Computed values

A (001) slab of RbAgHfTe3 (P21/m) (10.0 Å film) was studied in PW91, where its VBM depth below vacuum equals 5.0 eV.
Within GGA-PBEsol, InAl2PAs2 (I-4m2) is found to have a cell volume per atom of 24 Å³ per atom.
A substitutional Ga impurity at the Ge site in ordered Ge0.5Si0.5O2 (C2221) (1 in 4) was studied in GGA-PBEsol, where its cell spin magnetic moment equals 1 μB and its largest atomic spin magnetic moment equals 0.142 μB.
Within GGA-PBE, a (11-20) slab of ordered Ga0.5Al0.5As0.5Sb0.5 (P3m1) (6.2 Å film) is found to have a VBM depth below vacuum of 5.0 eV.
Within r²SCAN, LiAgTaNbO6 (R3) is found to have a modulus of rigidity (Hill average) of 53.63 GPa, a Young's modulus (Voigt–Reuss–Hill average) of 139.4 GPa, a second-order elastic constant C11 of 196.7 GPa, a second-order elastic constant C12 of 67.02 GPa, a second-order elastic constant C13 of 73.88 GPa and a second-order elastic constant C33 of 221.4 GPa.
Within SevenNet-l3i5 (machine-learned potential), a neutral F interstitial in Cu3N (Pm-3m) (32-atom cell, Cu-rich) is found to have an E_f of -2.1 eV.
A neutral Sb-on-As antisite in Ga3AsSb2 (Cm) (30-atom cell, from the pure elements) was studied in GGA-PBE (remark: doubtful), where its E_f equals 0.4 eV.
TaNb5O15 (P1) was studied in r²SCAN+D3(BJ)-ATM, where its hole effective mass mh* harmonically averaged over directions equals 2.013 m_e.
Hf2SnS2Se4 (Cm) was studied in PBE+rVV10L (remark: doubtful), where its electron effective mass m* equals 0.63 m_e.
Within LDA, ordered AgMg1.5Zn0.5 (P63/mmc) is found to have a formation energy of 0.1 eV atom⁻¹.
Within PBE+D3(BJ), neutral interstitial Li in ordered Sn0.2Si0.8C (P3m1) (30-atom cell) is found to have a calculated largest energy gap near the Fermi level of 0.443 eV and a calculated ε(lowest unoccupied) − ε(highest occupied) of 0.000 eV.
Within optB88-vdW, a two-dimensional structure of MoReS4 (Cm) (1 layer) is found to have a cleavage energy of 0.5 J/m^2.
Within MACE-MPA-0 (machine-learned potential), ordered W0.5Mo0.5 (Imma) is found to have a cell volume per atom of 16 Å³ per atom.
Within GGA-PBEsol, Cd substituting for In (site 2 of 6) in In6PAs3Sb2 (Cm) (1 in 12) (remark: doubtful) is found to have a ΔE_sub of 0.2 eV.
Within GGA-PBEsol, InBAl8As6Sb4 (Pm) is found to have a mean B NN distance of 2.112 angstrom and a mean In NN distance of 2.614 angstrom.
Within GGA-PBE, the (010) surface of Sc2Pt3Si2 (Pbam) (13.1 Å film) is found to have a surface energy of 1.8 J/m^2.